Within rev-vdW-DF2, a single Nb adatom on bare TiN(111), ending in Ti (remark: the program warned about an electronic state) is found to have a nearest-neighbor Ti distance at the lowest-energy site of 2.62 angstrom, a height h at the preferred adsorption site, above the top atom of the clean surface of 2.01 angstrom, an atoms-in-molecules (AIM) charge at the lowest-energy site of -0.52 e and a size of the adatom's Hirshfeld spin moment at its lowest-energy binding site of 1.75 Bohr magnetons.
an isolated Ru adatom on Ti(0001) under 1.5% biaxial tensile strain was studied in DFT-PBEsol, where its nearest-neighbor Ti distance at the lowest-energy site equals 2.32 angstrom, its height h at the preferred adsorption site, above the top atom of the clean surface equals 1.54 angstrom and its size of the adatom's Hirshfeld spin moment at its lowest-energy binding site equals 0.00 Bohr magnetons.
Within r2SCAN+rVV10, a single Ru adatom on Mo(110) with 0.25 ML Ti substituted into the top layer (remark: the added element's arrangement is assumed) is found to have a minimum adatom–Ti distance at the TS of the lowest-barrier hop of 2.26 angstrom, an elevation above the unadsorbed surface's outermost atom at the activated state of the easiest hop of 1.71 angstrom, a Bader charge at the saddle point of the lowest-barrier hop of -0.72 e and an abs(μ_spin) on the adatom (Hirshfeld, easiest-hop saddle) of 0.00 Bohr magnetons.
Within DFT-PBEsol, a single Cu adatom on Ta(110) with 0.25 ML Ti substituted into the top layer (remark: the added element's arrangement is assumed) is found to have a minimum adatom–Ti distance at the TS of the lowest-barrier hop of 2.44 angstrom, an elevation above the unadsorbed surface's outermost atom at the activated state of the easiest hop of 1.91 angstrom, a Bader charge at the saddle point of the lowest-barrier hop of -0.45 e and an abs(μ_spin) on the adatom (Hirshfeld, easiest-hop saddle) of 0.00 Bohr magnetons.
a single Ru adatom on Co(0001) with 0.25 ML Ti substituted into the top layer was studied in RPBE (remark: the added element's arrangement is assumed), where its minimum adatom–Ti distance at the TS of the lowest-barrier hop equals 2.26 angstrom, its elevation above the unadsorbed surface's outermost atom at the activated state of the easiest hop equals 1.58 angstrom, its Bader charge at the saddle point of the lowest-barrier hop equals -0.40 e and its abs(μ_spin) on the adatom (Hirshfeld, easiest-hop saddle) equals 1.11 Bohr magnetons.